DFT results

crystal & symmetry & theory & remark & result \\
\hline
BaCaGe4 & Immm & r2SCAN & - & bare conduction-electron plasma energy E_p 4.76 eV; lowest unscreened intraband plasma energy over electric-field directions 2.79 eV; first (lowest) plasmon energy 12.14 eV; solar absorptance at zero transmittance 48 %; T_vis of a 10 nm film 37 %; spectral width of the hyperbolic regime 0.00 eV \\
RbGdAgTe3 & Cmcm & r2SCAN+rVV10 & - & principal EFG component V_zz at the Gd site -5.35 ×10²¹ V/m²; quadrupole asymmetry parameter for gadolinium 0.90; magnitude of C_Q(Gd) 164 MHz; highest ν_NQR(Gd) 92.6 MHz \\
RhPd₃Si₄ & Pm, #6 & r2SCAN & metallic, and in good metals electrons carry most of the heat & B/G ratio 2.30; compressional wave velocity 6.02 km/s; transverse acoustic velocity 3.16 km/s; average speed of sound 3.53 km/s; Debye temperature θ_D 431 K; κ_min 1.2 W m-1 K-1 \\
Sc₂NS & R3̄m, #166 & r2SCAN & metallic, and in good metals electrons carry most of the heat & κ_el at 300 K from the Wiedemann–Franz relation 28 W m-1 K-1; B/G ratio 1.39; compressional wave velocity 8.54 km/s; transverse acoustic velocity 5.17 km/s; average speed of sound 5.72 km/s; Debye temperature θ_D 701 K; κ_min 1.8 W m-1 K-1 \\
K₂LiRuF₆ & I4/mmm, #139 & r2SCAN & - & closest Ru–F contact distance 1.98 Å; closest Li–F contact distance 2.02 Å; closest K–F contact distance 2.83 Å \\
ordered CaIrGa₁.₅Al₀.₅ & Cm, #8 & r2SCAN & - & imaginary part of the interband dielectric function at 0.5 eV 45; imaginary part of the interband dielectric function at 0.75 eV 28; imaginary part of the interband dielectric function at 1 eV 27; imaginary part of the interband dielectric function at 1.25 eV 22; imaginary part of the interband dielectric function at 1.5 eV 21; imaginary part of the interband dielectric function at 2 eV 11 \\
La₂Fe₂Ga & Immm, #71 & r2SCAN & - & principal EFG component V_zz at the Ga site 5.74 ×10²¹ V/m²; quadrupole asymmetry parameter for gallium 0.20; magnitude of C_Q(Ga) 23.7 MHz; highest ν_NQR(Ga) 12.0 MHz \\
nickel gallium sulfide & P3̄m1, #164 & r2SCAN+rVV10 & - & shear modulus of elasticity 27.2 GPa; Young modulus 68.2 GPa; Poisson ratio (ν) 0.25; mass per unit volume 3.99 g/cm^3; bulk modulus (K) 40.5 GPa; universal anisotropy index A^U 2.4 \\
NaLa₃SiS₇ & P6₃, #173 & r2SCAN & - & m_h* (ab plane) 2.5 mₑ; m_h* along c 0.84 mₑ \\
Ca2PdCu3Sb4 & P-4m2 & r2SCAN & - & principal EFG component V_zz at the Ca site 0.66 ×10²¹ V/m²; quadrupole asymmetry parameter for calcium 0.68; magnitude of C_Q(Ca) 0.650 MHz; highest ν_NQR(Ca) 0.133 MHz; principal EFG component V_zz at the Pd site 0.42 ×10²¹ V/m²; quadrupole asymmetry parameter for palladium 0.00 \\
SrMnI4 & C2/m & HSE06 & - & calculated E_g^dir 3.85 eV; calculated electronic band gap E_g with SOC included 3.68 eV \\
Y3NiZn3Ge2 & P-62m & r2SCAN & - & average QTAIM atomic volume of Y 15.7 Å3; average QTAIM atomic volume of Ni 18.5 Å3; average QTAIM atomic volume of Zn 17.3 Å3; average QTAIM atomic volume of Ge 26.3 Å3 \\
TiCoCu & Cmcm & r2SCAN & - & magnitude of C_Q(Co) 36.4 MHz; highest ν_NQR(Co) 7.71 MHz; principal EFG component V_zz at the Cu site 0.44 ×10²¹ V/m²; quadrupole asymmetry parameter for copper 0.57; magnitude of C_Q(Cu) 2.33 MHz; highest ν_NQR(Cu) 1.22 MHz \\
Y₃RhSn₂ & Pnma, #62 & r2SCAN & - & per-atom electron population of the occupied Y(4d) states 1.9; DOS-weighted average of E − E_F over occupied Y 4d states -1.93 eV; per-atom electron population of the occupied Rh(4d) states 8.4; DOS-weighted average of E − E_F over occupied Rh 4d states -2.46 eV; per-atom electron population of the occupied Sn(5s) states 1.3; DOS-weighted average of E − E_F over occupied Sn 5s states -7.57 eV \\
KCeSiS₄ & P2₁/m, #11 & r2SCAN+rVV10 & - & energy separation between the spin-up and spin-down valence band maxima 1.40 eV; fully spin-polarised energy range at the bottom of the conduction band 0.77 eV \\
Eu2CdZnGe2 & P3m1 & r2SCAN & - & net spin moment 2.33 μ_B/atom \\